DFT results

Crystal, Space group, System, Theory, Remark, Result, observed
ZnAlNO, Pca21, "(100) slab, 13.7-Å-thick slab", HSE06, -, valence band maximum below the vacuum level 6.17 eV, -
Cu2Sn3, -, "(0001) thin film, approximately 13 Å thick, with Sb on the outermost Sn sites", r²SCAN, doubtful, electron work function 4.74 eV, -
RaRhF6, R-3m, "(11-20) slab, 11.4-Å-thick slab", PBEsol, -, electronic DOS in a window of about ±0.2 eV centered on the Fermi energy 0.904 states/eV per atom; spin polarization near the Fermi level -96.92 %; maximum local spin moment 0.623 μ_B, -
MgZn3S2Se2, Pmm2, -, r²SCAN, -, m_h* (harmonic average over directions) 0.454 m_0, -
Ti2Ge, -, "(10-10) film, about 12 Å thick, with Zr for the outermost Ti", PBEsol, -, electron work function 3.60 eV, -
Zn2SeTe, P3m1, "neutral V_Zn center (site 4 of 8), 48-site supercell, all Δμ = 0 relative to the elemental phases", r²SCAN, -, defect formation enthalpy ΔH_f 3.47 eV, -
Co3Si, P63/mmc, "Ru_Co center, 1/18 substitution", PBEsol, -, substitutional energy 0.49 eV, -
K3ZrTa2O9, P-3m1, "neutral Ta vacancy, 30-atom cell", PBEsol, -, electronic DOS in a window of about ±0.4 eV centered on the Fermi energy 0.380 states/eV per atom, -
Ti2PdSi2, P4/mbm, "neutral Pd vacancy, 30-atom cell, from the pure elements", PET-OMat-S (machine-learned potential), -, defect formation enthalpy ΔH_f 2.77 eV, -
BN, F-43m, -, DD-RSH-CAM, -, computed largest gap near E_F 6.758 eV; computed electronic gap between occupied and empty levels 6.758 eV, "band gap = 6.4 eV (zincblende, 300 K, indirect)"
TiNb2B2, P4/mbm, -, PBEsol, -, elastic tensor component C33 415.4 GPa; elastic tensor component C44 179.9 GPa; Poisson's ratio ν_H in the Hill approximation 0.220; aggregate compressional wave velocity V_P 7.976 km/s; transverse wave speed c_T in a polycrystalline solid 4.776 km/s; θ_D^el 687.1 K, -
Ca2ZnO3, Immm, "(010) slab, 14.0-Å-thick slab", HSE06, -, computed band gap E_g 3.83 eV, -